Experiment gives unstrained CdS (sphalerite, F-43m) a band gap of 2.42 eV (298 K). According to GW (G0W0@PBE), zinc-blende CdS (biaxially strained by -3.6% in the (001) plane) has a computed electronic band gap of 1.86 eV.